First-principles data

RPA@PBEsol//r²SCAN+rVV10 run on initially bare Ge(100), with buckled dimers (p(2×2)), after adsorbing 3.1 S per nm², reaction H2S(g) → S(surface) + H2(g), 1.28 nm² cell (remark: r2SCAN+rVV10 missed its lab check on metals; a rebuilt layer, which a real surface needn't reach) finished: mean reaction energy (from zero up to this coverage) = -0.90 eV
RPBE//r²SCAN+rVV10 run on F/Ag(111) with 27.8 F atoms nm⁻² adsorbed on the originally clean surface, reaction HF(g) → F(surface) + 1/2 H2(g), lateral cell area of 0.86 nm² (remark: r2SCAN+rVV10 missed its lab check; a rebuilt layer, which a real surface needn't reach) finished: mean reaction energy (from zero up to this coverage) = 0.82 eV
RPBE//r²SCAN+rVV10 run on (11-20) face of 4H-SiC, initially bare, after uptake of 3.7 Br per square nanometre, reaction HBr(g) → Br(surface) + 1/2 H2(g), lateral cell area of 1.07 nm² (remark: r2SCAN+rVV10 missed its lab check on metals) finished: mean reaction energy (from zero up to this coverage) = -0.87 eV